With PBE+D3(BJ), we obtain for Vac_La⁰ in tetragonal La₄InSnGe₄ [P4/m, tetragonal] (30-atom supercell) a DOS within ~0.4 eV of EF of 0.505 states/eV per atom.
Calculations on tetragonal Li₂CaSi(1 1 0) [P4/mmm, tetragonal] (slab thickness = 7.5 Å) with PBEsol+D3(BJ) yield an electron work function of 3.1 eV.